{"formula": "Fe5Ga2Si", "sg": "P4/mmm", "xc": "DFT (r2SCAN)", "volume [Å³ per atom]": 12.1}
{"formula": "tetragonal GaAlSb₂", "sg": "P4̄m2", "xc": "DFT (r2SCAN)", "volume [Å³ per atom]": 29.2}
{"formula": "rhombohedral Ba₃TeO₆", "sg": "R3̄", "xc": "DFT (r2SCAN)", "volume [Å³ per atom]": 17.1}
{"formula": "orthorhombic CsBiCdTe₃", "sg": "Cmcm", "xc": "r2SCAN+rVV10", "volume [Å³ per atom]": 37.8}
{"formula": "rhombohedral Sc₂N", "sg": "R3̄m", "xc": "DFT-PBEsol", "volume [Å³ per atom]": 15.6}
{"formula": "Gd(OH)S", "sg": "P21/m", "xc": "DFT (r2SCAN)", "volume [Å³ per atom]": 16.1}
{"formula": "cubic Si(CN₂)₂", "sg": "Pn3̄m", "xc": "r2SCAN+rVV10", "volume [Å³ per atom]": 20.9}
{"formula": "cubic NbGe₃₂Si₃₁", "sg": "P4̄3m", "xc": "r2SCANh", "volume [Å³ per atom]": 21.4}
{"formula": "monoclinic Cs₂Pb₂Te₃", "sg": "C2/c", "xc": "r2SCAN+rVV10", "volume [Å³ per atom]": 42.8}
{"formula": "orthorhombic Y₂NiGaSn₅", "sg": "Amm2", "xc": "DFT-PBEsol", "volume [Å³ per atom]": 23.1}
{"formula": "Zr8Ge7OsO32", "sg": "C2", "xc": "DFT (r2SCAN)", "volume [Å³ per atom]": 10.6}
{"formula": "orthorhombic NbPdGe", "sg": "Pnma", "xc": "DFT (r2SCAN)", "volume [Å³ per atom]": 15.9}